formula & case & method & remark & Ru-O distance in the transition state (breaking bond) [Å] & magnitude of the transition state's imaginary frequency (rigid slab) [cm-1] & net Bader charge on the adsorbate in the transition state [e] & zero-point correction to the forward barrier [eV] \\
\hline
reaction Ru(acac)2(CO)* → Ru(acac)(CO)* + acac* on Ru(10-15) & acac: acetylacetonate & rev-vdW-DF2 & the barrier may be too low, as DFT didn't follow the whole path & 2.78 & 58 & -1.41 & -0.01 \\